DFT results

We ran GGA-PBEsol on orthorhombic PtSb₄ [Ccce, #68] and found that its volume is 24.7 Å³ per atom.